DFT results

Formula  Space group  Theory  Net moment [μB/atom]
triclinic TiNbSbO₆  P-1, No. 2  r²SCAN  0.00
cubic lithium cesium chromate  F-43m, No. 216  r²SCAN  0.00
OsS2  Pnnm  r²SCAN  0.00
KCrO2  R-3m  r²SCAN+U+rVV10  0.00
tetragonal titanium technetium silicide (TiTcSi₄)  P4/mmm, No. 123  r²SCAN  0.00
RbZr2(PO4)3  R-3c  r²SCAN  0.00
orthorhombic Lu-Ni-Pb compound Lu₂Ni₂Pb  Cmmm, No. 65  r²SCAN+rVV10  0.00
tetragonal strontium lanthanum telluride (Sr₂LaTe₃)  I4/mmm, No. 139  r²SCAN  0.00